Computed values

r2SCAN meta-GGA gives an O atom (bonded to 3 In and 1 Zn; 3.19 Å from the defect) at an O vacancy holding one H (charge +1; as H on metal; the missing O was bonded to 2 In and 2 Zn; nearest metals Zn at 2.0 Å, In at 2.1 Å, Zn at 2.1 Å, In at 2.5 Å and Zn at 2.9 Å) in amorphous InZnO_x (In/Zn = 1/2) (remark: such values missed their lab check; a learned potential made the glass) an electric quadrupole coupling constant C_Q of the O-17 nucleus of -3.44 MHz and a η$_{Q}$ of 0.59. optB88-vdW//rev-vdW-DF2 predicts that the reaction SiH3Cl* → SiH3* + Cl* on Ni/Si-terminated NiSi(111) precovered with 6.9 Cl per nm² (1.16 nm² cell) (remark: the same calculation in rev-vdW-DF2 missed its lab check on clean surfaces' barriers; the surface itself rearranges; the layer rearranges into a higher form than its reference, and a lower one may exist; DFT didn't follow the whole path) has an energy barrier for the surface reaction from the adsorbed initial state of 1.78 eV and an energy of the activated complex relative to the reactant in the gas phase of 1.36 eV. RPBE//r²SCAN+rVV10 gives the reaction SiH2Cl2(g) + H* → SiH2Cl* + HCl(g) (exchange with a surface group; the molecule's Si atom gives one of its own H atoms to the leaving group, and takes the surface's) at a surface Sn atom next to Ge on H-covered Ge(001)-2×1 (2.56 nm² cell) (remark: not checked against measurements) a ΔE$_{ads}$ before reaction (negative if bound) of 0.26 eV, an overall reaction energy, from separated reactants to separated products of 0.56 eV, an energy of the adsorbed products relative to the separated reactants, before desorption of 0.79 eV and a desorption energy of the gas-phase product of -0.23 eV. HSE06//r²SCAN+rVV10 predicts that the reaction O(surface) + H2S(g) → S(surface) + H2O(g) on initially bare tetragonal SrTiO3(001), SrO-ended, after replacing 0.8 O per nm² by S (cell area 1.21 nm²) (remark: not checked against measurements) has an integral reaction energy at this coverage, averaged from zero coverage of -1.47 eV. transition-state theory with Eckart tunneling on ωB97M-V//ωB97X-D3(BJ) gives the ligand-exchange pathway from SiH$_{3}$N(CH$_{3}$)$_{2}$ + TiCl$_{4}$ to SiH$_{2}$ClN(CH$_{3}$)$_{2}$ + TiHCl$_{3}$ in the gas phase (remark: not checked against measurements) a base-10 logarithm of the limiting high-pressure rate constant k$_{∞}$ in cm³ molecule⁻¹ s⁻¹ at 100 °C of -23.2, a base-10 logarithm of the limiting high-pressure rate constant k$_{∞}$ in cm³ molecule⁻¹ s⁻¹ at 200 °C of -21.7, a base-10 logarithm of the limiting high-pressure rate constant k$_{∞}$ in cm³ molecule⁻¹ s⁻¹ at 300 °C of -20.7 and a base-10 logarithm of the limiting high-pressure rate constant k$_{∞}$ in cm³ molecule⁻¹ s⁻¹ at 400 °C of -19.9. HSE06-D3(BJ)//r²SCAN+rVV10 gives the reaction Si2H6(g) → SiH3* + SiH3* (dissociative adsorption; SiH3 goes to the Al adatom and SiH3 to the Al rest atom) at an adatom and the nearest rest atom (bare Al and bare Al) on clean 2×2-reconstructed AlN(0001) with aluminum adatoms (simulation cell of area 1.00 nm²) (remark: its k-points omit Γ, so the gap may be too wide) a calculated pre-reaction bandgap of the thin slab with surface states included of 1.88 eV, a slab HOMO energy vs. vacuum before reaction of -4.66 eV and a slab LUMO energy relative to vacuum before the reaction step of -2.78 eV. r2SCAN meta-GGA predicts that an O atom (bonded to 2 In and 1 Ga at 1.79 to 2.30 Å) in amorphous InGaO_x (In/Ga = 1/2) (defect-free quenched configuration #5) (remark: such values missed their lab check; a learned potential made the glass) has an electric quadrupole coupling constant C_Q of the O-17 nucleus of 5.81 MHz and a η$_{Q}$ of 0.74. RPBE//rev-vdW-DF2 predicts that the decomposition of SiH$_{2}$I$_{2}$* into SiHI$_{2}$* and H* over Si-terminated C54 TiSi$_{2}$(111) with N(CH$_{3}$)$_{2}$ preadsorbed at 3.7 × 10¹⁴ cm⁻² (A = 1.36 nm²) (remark: it may split as it lands; the reactant is unbound in this method, so this means little) has an energy barrier for the surface reaction from the adsorbed initial state of 1.41 eV.